Simulation summary

| compound | space group | theory | result |
|---|---|---|---|
| YNiGe2 | Immm | r2SCAN | formation energy from the elements -0.73 eV/atom |
| C5H3NO3S | #33 | r2SCAN+rVV10 | per-atom electron population of the occupied N(2p) states 1.8; DOS-weighted average of E − E_VBM over occupied N 2p states -7.83 eV; per-atom electron population of the occupied S(3p) states 3.7; DOS-weighted average of E − E_VBM over occupied S 3p states -3.45 eV |